HSE12s run on Pd5Zn4Al (P4/mmm), (110) surface, 8.8 Å film (remark: doubtful) finished: N(E) within ~0.2 eV of EF = 0.242 states/eV per atom
EAM (force field) run on W2Mo2Co (P1) finished: volume = 15.3 Å³ per atom
PBEsol run on Fe3Ga2(10-11) (R-3m), film thickness 16.7 Å finished: net magnetization = 1.09 μB/atom
r²SCAN run on Ag3GaAl2 (Pmmn), (010) surface, 4.4 Å film (remark: doubtful) finished: electron work function = 4.39 eV
vdW-DF-C09 run on half-Heusler HfPtPb (remark: doubtful: it includes the strain energy of another functional's geometry) finished: formation energy from the elements = -0.58 eV/atom
r²SCAN+rVV10 run on ZnTiO3 (Cmc21), (010) surface, 20.5 Å film finished: IP = 6.51 eV
PBEsol run on Ba2AuIn4Ge3 (P-4m2), neutral In-on-Ba antisite defect, calculated in a cell of 30 atoms (remark: doubtful: it relaxed to a cell whose proportions differ from the given one's by over 8%) finished: N(E) within ~0.4 eV of EF = 0.382 states/eV per atom
PBEsol run on Ni6In2BiSb (P-6m2), neutral Ni vacancy (next to 2 In, 6 Ni and 3 Sb), 30-atom cell finished: N(E) within ~0.4 eV of EF = 0.616 states/eV per atom